Simulation summary

Crystal  System  Theory  Remark  Result
SiMe2(NMe2)2 adsorbed on amorphous SiO2 with 2.1 OSiMe3 and 2.1 OH per nm²  coverage 0.69 per nm², intact  r2SCAN+rVV10  one small patch, and a learned potential made the glass; the surface is metastable, as it has a lower form  O-H(surf)···N hydrogen bond length (shortest, H···N) 1.57 Å; largest-magnitude change in Si-N bond length on adsorption (signed) 0.071 Å; largest-magnitude change in C-N bond length on adsorption (signed) 0.025 Å; largest-magnitude change in Si-C bond length on adsorption (signed) -0.016 Å
amorphous Al2O3 with 7.2 OH per 100 Å² of surface  inhibitor layer of 1,2-ethanedithiol (bound by ethanedithiol + OH* → C2H5S2* + H2O), 1.11 nm² cell  rev-vdW-DF2//r2SCAN+rVV10  r2SCAN+rVV10 missed its lab check on layers' densities and losses; one patch of a glass that a learned potential made; the slab has a lower form  ΔE per molecule added, θ = 0 → 0.9 nm⁻² -0.15 eV; ΔE per molecule added, θ = 0.9 → 1.8 nm⁻² -0.40 eV
tetragonal perovskite BaTiO3  boron dopant on an oxygen site (B_{O}), on the 1b site with 2 Ti neighbours at a mean 2.05 Å  DFT (r2SCAN)  the perfect host is probably unstable at 0 K; this charge state isn't settled  B local moment for q = -2 (PAW sphere) 0.25 μB
gas-phase dissociative electron attachment e⁻ + Ti(NEt2) → Ti + NEt2⁻  -  B2GP-PLYP-D3(BJ)//ωB97X-D3(BJ)  not checked against measurements; a ground state's spin is unsure; an electronic state is unsure  thermochemical onset at 0 K 2.06 eV